| compound | space group | functional | energy of formation [eV/atom] |
|---|---|---|---|
| Nb2InN | P63/mmc | r²SCAN | -0.67 |